{"compound": "PtF₃ on Pt(111)", "method": "rev-vdW-DF2", "shortest bond from adsorbate Pt to surface Pt [Å]": 2.59, "shortest bond from adsorbate F to surface Pt [Å]": 2.24, "longest Pt-F bond length within the adsorbate [Å]": 1.99}